Computed values

At the r2SCAN + SOC level, electron transport in RhBiO3 in Pnma, #62 (remark: The undoped crystal's own electrons and holes change the coefficient by 10 μV/K or more up to 10¹⁹ per cm³ at 600 K and up to 10²⁰ at 900 K, and the second set's often at heavier doping and lower temperature too. Those values hang on the gap, and on giving electrons and holes the same relaxation time. r2SCAN usually makes a gap too narrow. HSE06 gives these bands a gap of 1.65 eV) shows a (PF/τ)_max (300 K) of 11 ×10¹⁰ W/(m K² s), a (PF/τ)_max (600 K) of 37 ×10¹⁰ W/(m K² s) and a (PF/τ)_max (900 K) of 60 ×10¹⁰ W/(m K² s).
According to HSE06 + SOC, holes in Bi2Pd2HfMg in I-42d, #122 has a largest ratio of power factor to scattering time at 300 K with a thermopower of at least 100 μV/K in magnitude of 3.3 ×10¹⁰ W/(m K² s), a largest ratio of power factor to scattering time at 600 K with a thermopower of at least 100 μV/K in magnitude of 11 ×10¹⁰ W/(m K² s) and a largest ratio of power factor to scattering time at 900 K with a thermopower of at least 100 μV/K in magnitude of 21 ×10¹⁰ W/(m K² s).